* isolated neutral Se–Sb diatomic system, lowest electronic state found, classical scattering by the repulsive part of the potential, by centre-of-mass energy: scalar-relativistic LDA (remark: not checked against measurements) MTCS at 100 eV 4.84 Å², MTCS at 300 eV 3.07 Å², MTCS at 1000 eV 1.73 Å², MTCS at 3000 eV 0.901 Å²